At the SCAN+rVV10 level, K$_{2}$RbCsO$_{4}$ (No. 5) (remark: doubtful) shows a reciprocal of the direction-averaged inverse hole effective mass of 5.902 m0.
At the r²SCAN level, Al$_{2}$Zn$_{3}$CdAg$_{2}$S$_{8}$ (No. 1) (remark: doubtful) shows a reciprocal of the direction-averaged inverse hole effective mass of 0.792 m0.
At the TM level, GaAsO4 (F-43m) (remark: doubtful) shows a reciprocal of the direction-averaged inverse hole effective mass of 2.250 m0.
According to r²SCAN, Bi$_{2}$O$_{2}$ClI (No. 99) (remark: doubtful) has a reciprocal of the direction-averaged inverse hole effective mass of 0.678 m0.
According to r²SCAN, SnCdPb$_{3}$Te$_{5}$ (No. 160) has a reciprocal of the direction-averaged inverse hole effective mass of 0.194 m0, a Voigt–Reuss–Hill shear modulus of 17.64 GPa, a Hill-averaged Young's modulus of 46.74 GPa, a C$_{11}$ of 66.87 GPa and a C$_{12}$ of 33.50 GPa.
According to LDA, AlGa$_{2}$P$_{2}$As (No. 8) has a reciprocal of the direction-averaged inverse hole effective mass of 0.214 m0, a Voigt–Reuss–Hill shear modulus of 48.23 GPa, a Hill-averaged Young's modulus of 122.0 GPa, a Poisson's ratio (Voigt–Reuss–Hill average) of 0.264 and an estimated Vickers hardness (empirical correlation) of 7.283 GPa.
According to r²SCAN+rVV10, Sr$_{3}$Al$_{2}$O$_{6}$ (tristrontium aluminate) (No. 139) has a reciprocal of the direction-averaged inverse hole effective mass of 1.083 m0.
According to r²SCAN, InSb$_{2}$O$_{4}$Br (No. 123) has a reciprocal of the direction-averaged inverse hole effective mass of 0.768 m0.
According to TASK, Cd$_{3}$Zn$_{3}$Se$_{2}$Te$_{4}$ (No. 156) has a reciprocal of the direction-averaged inverse hole effective mass of 0.377 m0.
According to LDA, GaB$_{4}$AsP$_{3}$Sb (No. 1) has a reciprocal of the direction-averaged inverse hole effective mass of 0.312 m0.
According to LDA, PdTiBa$_{2}$O$_{6}$ (No. 225) has a reciprocal of the direction-averaged inverse hole effective mass of 2.531 m0.
According to r²SCAN+D3(BJ), Cu$_{4}$Na$_{2}$K$_{2}$TeSe$_{3}$ (No. 8) has a reciprocal of the direction-averaged inverse hole effective mass of 0.234 m0 and a KNaCu$_{2}$Te$_{2}$–KNaCu$_{2}$Se$_{2}$ mixing energy (P$\bar{3}$m1 endmembers as reference) of 11.43 meV/atom.